Computed values

amorphous Al2O3 surface with OH at an areal density of 7.2 nm⁻², surface O atom (bonded to H and 2 Al; donating an H bond to O; 2.6 Å below the adsorbate-free surface's top heavy atom) beside intact adsorbed SiMeCl3, coverage 0.90 per nm² by r²SCAN on r²SCAN+rVV10 geometries (remark: one small patch, and a learned potential made the glass; the surface is metastable, as it has a lower form; at best metastable, as a reacted form is lower; a bond of the surface opens) => Bader charge of O (ground state) -1.57 e, Bader charge of O (with the core hole, counting its charge) -0.94 e